Simulation summary

| Crystal | Space group | Method | Modulus of elasticity in shear [GPa] | Young's modulus of elasticity [GPa] |
|---|---|---|---|---|
| triclinic KSnO2 | P-1 | r2SCAN | 20 | 51 |